formula	symmetry	method	result
HfZrGe2	P4/mmm	DFT (PBEsol)	crystal density 8.805 g/cm3; mean nearest-neighbour (NN) spacing 2.694 angstrom; lattice parameter a 3.811 angstrom; unit-cell edge length c 5.388 angstrom; average distance from the Ge site to its 6 nearest neighbors 2.695 angstrom
Sr2KTl3O4	Cm	rVV10	crystal density 6.934 g/cm3; mean nearest-neighbour (NN) spacing 2.540 angstrom; lattice parameter a 18.53 angstrom; cell length b 3.685 angstrom; unit-cell edge length c 6.315 angstrom; β angle of the conventional unit cell 98.01 °
TiSi5C6	P3m1	DFT (r2SCAN)	crystal density 3.340 g/cm3; mean nearest-neighbour (NN) spacing 1.897 angstrom; lattice parameter a 3.117 angstrom; unit-cell edge length c 15.38 angstrom; average distance from the Ti site to its 4 nearest neighbors 1.994 angstrom
AlNbO4	P2/c	DFT (r2SCAN)	crystal density 5.078 g/cm3; mean nearest-neighbour (NN) spacing 1.890 angstrom; lattice parameter a 4.540 angstrom; cell length b 5.447 angstrom; unit-cell edge length c 4.866 angstrom; β angle of the conventional unit cell 91.90 °
Hf2ZrVN2	Pm	DFT (r2SCAN)	crystal density 10.23 g/cm3; mean nearest-neighbour (NN) spacing 2.135 angstrom; lattice parameter a 5.117 angstrom; cell length b 3.151 angstrom; unit-cell edge length c 5.322 angstrom; β angle of the conventional unit cell 94.25 °
SrPbTeO6	P312	DFT (r2SCAN)	crystal density 6.269 g/cm3; mean nearest-neighbour (NN) spacing 2.034 angstrom; lattice parameter a 5.460 angstrom; unit-cell edge length c 5.318 angstrom; average distance from the Pb site to its 6 nearest neighbors 2.173 angstrom
PdC2	Pa-3	DFT (r2SCAN)	crystal density 7.030 g/cm3; mean nearest-neighbour (NN) spacing 1.610 angstrom; lattice parameter a 4.977 angstrom; mean first-shell distance ⟨R⟩ for the C site 1.328 angstrom
Sc3FeRh2	P4/mmm	DFT (PBEsol)	crystal density 7.050 g/cm3; mean nearest-neighbour (NN) spacing 2.703 angstrom; lattice parameter a 3.143 angstrom; unit-cell edge length c 9.456 angstrom; mean first-shell distance ⟨R⟩ for the Sc site 2.860 angstrom